Simulation summary

## antipolar orthorhombic (Pbca) Hf0.5Zr0.5O2 with Y on 12.5% of the cation sites and compensating vacancies on 3.12% of the O sites, clamped to the polar phase's (001) plane at -2% biaxial strain, in its own lowest orientation, one quasi-random Hf14Zr14Y4O62 cell
HSE06 on r2SCAN+rVV10 geometries results
remark: not checked against measurements
computed band gap (counting any defect levels): 5.36 eV

## Hf0.5Zr0.5O2 + 3.12 at.% Ca + 3.12 at.% W (cation basis), orthorhombic Pbca, antipolar, cell and ions relaxed to zero stress, single Hf15Zr15CaWO64 SQS cell
PBEsol results
remark: not checked against measurements
computed band gap (counting any defect levels): 2.54 eV

## polar orthorhombic (Pca21) ZrO2 with N on 3.12% of the anion sites and H on 3.12% of the anion sites, variable-cell relaxation to zero stress, Zr32O60N2H2 supercell
HSE06 on r2SCAN+rVV10 geometries results
remark: not checked against measurements
computed band gap (counting any defect levels): 4.83 eV

## wurtzite GaN alloyed with Sr and Si at 4.17% and 4.17% of the cation sites, respectively, cell and ions relaxed to zero stress, single Ga44Sr2Si2N48 SQS cell
HSE06 on r2SCAN+rVV10 geometries results
remark: this method missed its lab check
computed band gap (counting any defect levels): 2.96 eV

## sphalerite-type Zn0.67Mg0.33O with Sr occupying 16.7% of the cation sublattice, cell and ions relaxed to zero stress, single Zn24Mg16Sr8O48 SQS cell
HSE06 on r2SCAN+rVV10 geometries results
remark: this method missed its lab check
computed band gap (counting any defect levels): 3.40 eV

## perovskite-type SrZrO3 in which tin replaces 6 of the zirconium atoms in 8 formula units, one quasirandom arrangement, vanishing stress tensor, sp. gr. P21/m
HSE06 on r2SCAN+rVV10 geometries results
remark: not checked against measurements
computed band gap: 4.33 eV

## a bilayer of SnSSe (Se-Sn-S from the bottom) on SnSe2 in AbC BcA stacking, sites lettered from the bottom, anions in capitals, strained to a common lattice
rev-vdW-DF2 with spin-orbit coupling results
remark: not checked against measurements
computed band gap: 0.35 eV

## Pbcn-phase HfO2 with Sc and Mo substituting 6.25% and 3.12% of the cations, respectively, cell and ions relaxed to zero stress, single Hf29Sc2MoO64 SQS cell
PBEsol results
remark: not checked against measurements
computed band gap (counting any defect levels): 2.38 eV

## rock salt ZnO with Se on 2.08% of the anion sites, variable-cell relaxation to zero stress, Zn48O47Se supercell
HSE06 on r2SCAN+rVV10 geometries results
remark: this method missed its lab check
computed band gap (counting any defect levels): 2.36 eV

## HfO2 + 3.12 at.% Mg + 3.12 at.% Mo (cation basis), orthorhombic Pbca, antipolar, cell and ions relaxed to zero stress, single Hf30MgMoO64 SQS cell
HSE06 on r2SCAN+rVV10 geometries results
remark: not checked against measurements
computed band gap (counting any defect levels): 3.09 eV

## HfO2 (Pca2₁) doped with Ti at 12.5% of the cation sublattice, (111) film, biaxial strain ε = 0%, one Hf28Ti4O64 quasirandom cell, lowest-lying unconstrained +P to −P path found, 32 f.u.
HSE06 on r2SCAN+rVV10 geometries results
remark: the saddle is unconfirmed
computed band gap (at the transition state): 5.08 eV

## periodic (001) heterostructure of alternating SrTiO3 and CaTiO3 perovskite layers, 1 and 3 cation planes in turn, stress-free, space group Pmc21
HSE06 on r2SCAN+rVV10 geometries results
remark: not checked against measurements
computed band gap: 3.94 eV

## perovskite BaZrO3 with 1 Sc for Zr and 1 interstitial H in 8 formula units, lowest arrangement found, stress-free, space group Pm
HSE06 on r2SCAN+rVV10 geometries results
remark: not checked against measurements
computed band gap: 4.68 eV

## periodic (110) heterostructure of alternating BaTiO3 and CaTiO3 perovskite layers, alternating 1 and 1 cation layers, stress-free, Amm2 symmetry
LDA results
remark: not checked against measurements; functionals give different forms of the perovskite cell
computed band gap: 2.06 eV

## AbC BcA stacking configuration of the parallel CdCl2-on-SnSe2 bilayer, stacking sequence read from the bottom up, capital letters denote anions, lattice-matched by strain
HSE06 on r2SCAN+rVV10 geometries results
remark: not checked against measurements
computed band gap: 1.46 eV

## Ga-substituted wurtzite ZnO (cation-site fraction 12.5%) with compensating cation vacancies (cation-site fraction 6.25%), stress-free, single Zn39Ga6O48 special quasirandom structure, collective polarization reversal through the hexagonal-BN-like intermediate
HSE06 on r2SCAN+rVV10 geometries results
computed band gap (at the transition state): 2.81 eV

## antipolar orthorhombic (Pbca) HfO2 with La on 12.5% of the cation sites and compensating vacancies on 3.12% of the O sites, with the dopants clustered on neighbouring sites, stress-free, Hf28La4O62 cell
HSE06 on r2SCAN+rVV10 geometries results
remark: not checked against measurements
computed band gap (counting any defect levels): 5.46 eV

## wurtzite AlN alloyed with Li and Ta at 12.5% and 12.5% of the cation sites, respectively, stress-free, single Al36Li6Ta6N48 special quasirandom structure, lowest-barrier path found without constraints for polarization reversal in 48 formula units
HSE06 on r2SCAN+rVV10 geometries results
computed band gap (at the transition state): 1.10 eV

## yttrium-doped wurtzite AlN (33.3% of cation sites), (0001) film, biaxial strain ε = +2%, one Al32Y16N48 quasirandom cell, lowest-lying unconstrained +P to −P path found, 48 f.u.
HSE06 on r2SCAN+rVV10 geometries results
computed band gap (at the transition state): 3.47 eV

## antipolar orthorhombic (Pbca) HfO2 with Y on 6.25% of the cation sites and V on 6.25% of the cation sites, stress-free, one quasi-random Hf28Y2V2O64 cell
r2SCAN results
remark: not checked against measurements
computed band gap (counting any defect levels): 1.94 eV

## Hf0.5Zr0.5O2:(La,Cl) in the polar Pca2₁ phase, 6.25% cation-site La and 3.12% anion-site Cl, cell and ions relaxed to zero stress, single Hf15Zr15La2O62Cl2 SQS cell
r2SCAN results
remark: not checked against measurements
computed band gap (counting any defect levels): 4.27 eV

## cation-codoped polar orthorhombic HfO2 containing La (3.12% of cation sites) and P (3.12% of cation sites), zero stress, one Hf30LaPO64 SQS supercell, coherent switching path through the t-phase
HSE06 on r2SCAN+rVV10 geometries results
remark: the tetragonal structure is distorted
computed band gap (at the transition state): 5.97 eV

## Ga-substituted wurtzite Zn0.67Mg0.33O (cation-site fraction 4.17%) with compensating cation vacancies (cation-site fraction 2.08%), cell and ions relaxed to zero stress, single Zn29Mg16Ga2O48 SQS cell
LDA results
remark: the same calculation in HSE06 missed its lab check
computed band gap (counting any defect levels): 1.14 eV

## a 6-layer stack of MoS2 in AbA CaC BcB CaC AbA BcB stacking, sites lettered from the bottom, anions in capitals
rev-vdW-DF2 results
remark: not checked against measurements
computed band gap: 0.90 eV